DFT results

- ZnRh2O4 spinel, hydrogen at an interstitial site (H(i)): HSE charge-state transition level (+/0) referenced to the VBM 1.82 eV, charge-state transition level (+/0) under the CBM 1.08 eV, charge-state transition level (0/-) referenced to the VBM 2.53 eV, charge-state transition level (0/-) under the CBM 0.37 eV
- AgZnPS4 [Pna21], sulfur antisite on the zinc site (S(Zn)): r²SCAN with HSE06 band edges no-phonon line energy for electron trapping by the defect in charge state -1 1.29 eV, structural relaxation energy after a defect of charge -1 captures an electron 0.33 eV, average phonon energy ⟨ħω⟩ for electron trapping at a defect of charge -1 30 meV, configuration-coordinate crossing-point barrier for electron capture by the -1 charge state 0.69 eV, PL peak position for radiative electron capture by the -1 charge state 0.96 eV, 300 K emission peak width (FWHM) for capture of a CBM electron by the -1 charge state 0.33 eV
- CaCo0.25Mg0.75Si2O6 [C2/c], random alloy: r²SCAN+U average sphere-integrated spin moment magnitude per Co atom 2.63 μ_B
- Cu2SiS3 [Cmc21]: r²SCAN ΔEf -0.55 eV atom⁻¹
- ZrSe3 [P21/m], selenium-site antimony (Sb(Se)), at (0.61, 0.25, 0.83), Wyckoff 2e, for the growth condition that minimizes the defect's E_f: r²SCAN+rVV10 with HSE06 band edges defect formation energy at mid-gap 1.60 eV
- Tl2FeCl2F2 [C2/m]: r²SCAN+U+rVV10 average volume per atom 21.5 Å^3/atom
- MgBeSn2P4 [I-4], magnesium-site praseodymium (Pr(Mg)): HSE (remark: further charges may be stable; 4f levels left out) charge-state transition level (+/-) referenced to the VBM 1.68 eV, charge-state transition level (+/-) under the CBM 0.20 eV
- La4SiO8 [Pnma], lanthanum-site neodymium (Nd(La)), multiplicity 4, Wyckoff letter c, fractional position 0.01, 0.25, 0.01: r²SCAN with HSE06 band edges (remark: further charges may be stable) non-4f unpaired-electron count for net charge 0 0.00, non-4f unpaired-electron count for net charge -1 1, non-4f unpaired-electron count for net charge -2 0.00
- Ti3Sn7O20 [Cmmm], oxygen interstitial (O(i)): r²SCAN with HSE06 band edges (remark: further charges may be stable) charge-state transition level (0/2-) referenced to the VBM 2.54 eV, charge-state transition level (0/2-) under the CBM 1.16 eV
- BaScCo4P4(101) [P4/mmm], P-terminated, with P and Co beneath: r²SCAN on-site magnetic moment μ of the outermost Co atoms 0.98 μ_B
- Bi1.5Sb0.5MgO6 [P42/mnm], random alloy: r²SCAN enthalpy of mixing 5.2 meV atom⁻¹, interaction parameter Ω 0.125 eV per shared site, theoretical density 7.40 g/cm^3, relative volume deviation from Vegard's law 0.0 %
- MgZn2Se3 [Cc], zinc interstitial (Zn(i)), optimal growth conditions for forming the defect: r²SCAN with HSE06 band edges (remark: further charges may be stable) defect formation energy at mid-gap 1.44 eV